First-principles data

Pd₈AuIn₂ intermetallic (Immm), (001) surface, film 12.0 angstroms in thickness by DFT-HSE06 (remark: doubtful: it includes the strain energy of another functional's geometry) -> surface energy 1.43 J/m^2